Simulation summary

DFT-HSE06 predicts that the (110) surface of MgLaAgIn in F-43m (10.3 Å film) (remark: doubtful: it includes the strain energy of another functional's geometry) has a surface energy of 0.85 J/m².
vdW-DF-cx predicts that MnCuGa (10-10) in P-62m, no. 189 (8.1 Å thick layer) (remark: doubtful: it includes the strain energy of another functional's geometry) has a surface energy of 1.95 J/m².